DFT results

Si4SeS3 (C2) by HISS (remark: doubtful: it includes the strain energy of another functional's geometry) → enthalpy of mixing ΔH_mix from the C2/m end members SiS and SiSe 0.473 meV atom⁻¹